## SiIOC(CH3)(CHC(CH3)(O))* → SiOC(CH3)(CHC(CH3)(O))* + I* on the Si-terminated IrSi(011) surface (b < a < c)
RPBE//rev-vdW-DF2 results
activation barrier from the adsorbed reactant: 0.76 eV

## reaction Al(dmap)(CH3)* → Al(CH3)* + dmap* on Al-terminated θ-CuAl2(001), dmap: 1-dimethylamino-2-propoxide
r2SCAN+rVV10//rev-vdW-DF2 results
remark: the same calculation in rev-vdW-DF2 missed its lab check; the surface itself rearranges
activation barrier from the adsorbed reactant: 0.82 eV

## CH2CH(CH2)O(ads) → CH2CHO(ads) + CH2(ads) on Mo(110)
optB88-vdW//rev-vdW-DF2 results
remark: the same calculation in rev-vdW-DF2 missed its lab check
activation barrier from the adsorbed reactant: 0.50 eV

## CCHCHCCCH2CC* → CCHCHCCCHCC* + H* on Ir(211)
optB88-vdW//rev-vdW-DF2 results
remark: the same calculation in rev-vdW-DF2 missed its lab check
activation barrier from the adsorbed reactant: 1.14 eV

## breakdown of Al(C2H5)Cl already adsorbed on Al/Ir-terminated IrAl(110) into AlCl* and C2H5*
RPBE//rev-vdW-DF2 results
activation barrier from the adsorbed reactant: 0.70 eV

## the reaction CH2C(C)C(CH)CH2* → CH2C(C)C(C)CH2* + H* on Ru(10-15)
rev-vdW-DF2 results
remark: this method missed its lab check
activation barrier from the adsorbed reactant: 0.38 eV

## the reaction Al(CH3O)Cl2* → Al(CH3O)Cl* + Cl* on Al-terminated Al3Ta(110)
RPBE//rev-vdW-DF2 results
remark: the top lies below the separated reactants or products
activation barrier from the adsorbed reactant: 0.45 eV
energy of the transition state relative to the gas-phase reactant: -1.40 eV

## elementary step cyclo[CCH(O)CH2CH2CCHCHCH]* → cyclo[C(O)CCHCHCHCCH2CH2]* + H* on the Rh(211) surface
rev-vdW-DF2 results
remark: this method missed its lab check
activation barrier from the adsorbed reactant: 0.58 eV

## breakdown of Al(CH2CHCH2)I already adsorbed on Al/Ni-terminated NiAl(110) into AlI* and CH2CHCH2*
rev-vdW-DF2 results
remark: this method missed its lab check; the saddle has no imaginary mode on a rigid slab
activation barrier from the adsorbed reactant: 0.43 eV

## reaction Mo((CH3)3CN)2(N(CH3)2)* → Mo((CH3)3CN)(N(CH3)2)* + (CH3)3CN* on Si-terminated hexagonal MoSi2(10-11)
r2SCAN+rVV10//rev-vdW-DF2 results
remark: the same calculation in rev-vdW-DF2 missed its lab check
activation barrier from the adsorbed reactant: 0.51 eV

## HF* dissociation to F* and H* on the Co(0001) surface
optB88-vdW//rev-vdW-DF2 results
remark: the same calculation in rev-vdW-DF2 missed its lab check
activation barrier from the adsorbed reactant: 0.49 eV
energy of the transition state relative to the gas-phase reactant: 0.29 eV

## CH2OH* dissociation to HCHO* + H* on the (110) face of the γ phase of TiAl, Al-terminated
r2SCAN+rVV10//rev-vdW-DF2 results
remark: the same calculation in rev-vdW-DF2 missed its lab check; the slab's lower magnetic state isn't used
activation barrier from the adsorbed reactant: 0.61 eV

## the reaction Al(iPr-amd)(CH3)* → Al(CH3)* + iPr-amd* on Cu(111), iPr-amd: N,N'-diisopropylacetamidinate
rev-vdW-DF2 results
remark: this method missed its lab check; the saddle has no imaginary mode on a rigid slab
activation barrier from the adsorbed reactant: 1.27 eV

## the reaction TiBr4* → TiBr3* + Br* on Si-terminated C54-TiSi2(111) precovered with 8.8 Si per nm², 1.36 nm² cell
r2SCAN+rVV10//rev-vdW-DF2 results
remark: the same calculation in rev-vdW-DF2 missed its lab check on clean surfaces' barriers
activation barrier from the adsorbed reactant: 0.28 eV
energy of the transition state relative to the gas-phase reactant: -0.40 eV
energy of the transition state less that on the clean surface, both relative to the gas: 0.31 eV

## dissociation of adsorbed Si3H8 into adsorbed SiH3SiHSiH3 and H on Ni/Si-terminated NiSi(010) (b < a < c setting)
optB88-vdW//rev-vdW-DF2 results
remark: the same calculation in rev-vdW-DF2 missed its lab check; an adsorbate has partly split; further bonds break past the saddle
activation barrier from the adsorbed reactant: 0.21 eV

## reaction Sc(CH3C(CH2)CH3)Cp2* → ScCp2* + CH3C(CH2)CH3* on Al/Sc-terminated Al3Sc(111)
rev-vdW-DF2 results
remark: this method missed its lab check; the path may rise further; only an estimate, as no saddle converged
activation barrier from the adsorbed reactant: 0.04 eV

## breakdown of CHCCH already adsorbed on N/Ti-terminated TiN(100) into CHC* and CH*
r2SCAN+rVV10//rev-vdW-DF2 results
remark: the same calculation in rev-vdW-DF2 missed its lab check
activation barrier from the adsorbed reactant: 2.30 eV

## loss of one CH3C(CH2)CH3 ligand from Ti(CH3C(CH2)CH3)Cl3* to form TiCl3* and CH3C(CH2)CH3* on aluminum-terminated Al3Ti(110)
optB88-vdW//rev-vdW-DF2 results
remark: the same calculation in rev-vdW-DF2 missed its lab check; the barrier may be far too high, as the path may not begin at the reactant's lowest pose
activation barrier from the adsorbed reactant: 0.56 eV

## the reaction Si3H8* → SiH3SiH2SiH2* + H* on Si-terminated CoSi2(111)
RPBE//rev-vdW-DF2 results
remark: an adsorbed state has a lower form, perhaps behind a barrier; the saddle is mainly another motion than the bond's breaking; the reactant is unbound in this method, so this means little
activation barrier from the adsorbed reactant: 0.37 eV

## surface reaction PH2* → PH* + H* on the Si-terminated MnP-type RhSi(011) surface (axes b < a < c)
RPBE//rev-vdW-DF2 results
activation barrier from the adsorbed reactant: 0.45 eV

## the reaction Ru(Cp)* → Ru(cyclo[CCHCHCHCH])* + H* on Al-terminated RuAl(100)
RPBE//rev-vdW-DF2 results
activation barrier from the adsorbed reactant: 2.49 eV

## CH3C(O)CC(CH3)O* → CH3C(C)O* + CH3CO* on Ru/Si-terminated RuSi(110) with the CsCl structure
r2SCAN+rVV10//rev-vdW-DF2 results
remark: the same calculation in rev-vdW-DF2 missed its lab check
activation barrier from the adsorbed reactant: 0.99 eV

## reaction SiH3CH3* → SiH2CH3* + H* on Si-terminated ZrSi2(021) (axes c < a < b)
optB88-vdW//rev-vdW-DF2 results
remark: the same calculation in rev-vdW-DF2 missed its lab check; DFT didn't follow the whole path
activation barrier from the adsorbed reactant: 0.27 eV
energy of the transition state relative to the gas-phase reactant: -0.23 eV

## elementary step *NH → *H + *N on the Si/Ti-terminated (0001) surface of Ti5Si3
rev-vdW-DF2 results
remark: this method missed its lab check; the program warned about an electronic state
activation barrier from the adsorbed reactant: 0.95 eV